First-principles data

wurtzite AlN (P63mc), Hf on Al's site next to Si on Al's site, charge -1, spin 1/2, about Cs symmetry, nucleus: Al with 4 N at 1.86 to 1.89 Å, 3.36 Å from the atom with the most spin, mean of 2 alike | r2SCAN on HSE06 geometries | quadrupole coupling eQVzz/h of ²⁷Al: -2.01 MHz | net spin on the atom (in its Voronoi cell): 0.008 electrons
alpha-Al<sub>2</sub>O<sub>3</sub> (R-3c, #167), vanadium incorporated on the Al sublattice, charge -1, spin 3/2, about C3 symmetry, nucleus: Al with 6 O at 1.80 to 2.00 Å, 3.23 Å from the atom with the most spin, mean of 3 alike | DD-PBE0 on HSE06 geometries | quadrupole coupling eQVzz/h of ²⁷Al: -4.47 MHz | net spin on the atom (in its Voronoi cell): 0.003 electrons